When Cu3NbSe2Te2 [#35] is calculated with r2SCAN meta-GGA, the elastic-constant Debye temperature T_D is 227.7 K.

We ran HSE06 hybrid DFT on Y2GeSi2 [#71] and found that its elastic-constant Debye temperature T_D is 413.7 K.

We ran DFT (PBEsol) on SrZrRh2 [#123] and found that its elastic-constant Debye temperature T_D is 271.9 K.

We ran HISS on Mg2Y [#191] and found that its elastic-constant Debye temperature T_D is 356.7 K.